Rh$_2$Pt (101) surface (space group No. 139), 10.5-Å-thick slab by HSE12 => electronic density of states near the Fermi level (within about 0.2 eV) 0.771 states/eV per atom
TaMoSi (space group Pnma), (100) surface, 10.2 Å film by r²SCAN => avg. NN distance r$_{NN}$ 2.502 Å, vertical distance between the film's topmost and bottommost nuclei 8.949 Å, shortest interatomic distance 2.368 Å
CaPS$_3$ (space group No. 148), two-dimensional crystal, thickness 1 layer by r²SCAN+D4 => ionisation energy 7.1 eV
Ni2GaP (space group P21/c), (001) surface, 7.8 Å film by PBEsol => electron work function 4.7 eV